Computed values

the product complex of the gas-phase ligand exchange PtH2F4 + BH3 → PtH3F3 + BH2F, singlet by ωB97X-D3(BJ) → B-F bond distance (bond that forms during the reaction) 1.40 Å, Mayer bond order of the new B–F bond made by the reaction 0.88
ligand-transfer intermediate in the gas-phase reaction ReF6 + BH3 → ReHF5 + BH2F, doublet intermediate bearing both the old and the new bond by ωB97X-D3(BJ) → B-F bond distance (bond that forms during the reaction) 1.46 Å, Mayer bond order of the new B–F bond made by the reaction 0.72
gas-phase ligand exchange between IrH2F4 and BH3 to form IrH3F3 and BH2F by ωB97X-D3(BJ) → newly formed B–F bond distance in product 2 1.32 Å, second-product Mayer bond order for the newly created B–F bond 1.21, B Hirshfeld charge (product 2) 0.26 e